formula  symmetry  case  theory  result
cubic spinel zinc aluminum sulfide  -  P_S  the study of a defect (r2SCAN, along one configuration coordinate)  RT width of the acceptor PL band 0.42 eV; Huang-Rhys factor of the defect 12.0
triclinic Cd3SnTe5  P1, no. 1  (011) surface  r2SCAN+rVV10  surface energy 0.37 J/m²
tetragonal iron(III) antimonate (FeSbO4)  P-421m, no. 113  (110) surface  DFT-r2SCAN  E_vac − E_VBM 7.05 eV
beta-calcium tetraborate  -  -  DFT-HSE06  computed E_gap 8.54 eV